First-principles data

We ran r²SCAN on RaAuOF (space group P4/nmm) and found that its volume is 18.4 Å³ per atom.

When LaZrPd₂Ge₂ (space group P3̄m1) is calculated with GGA-PBEsol, the density of states within about 0.2 eV of the Fermi level is 0.525 states/eV per atom.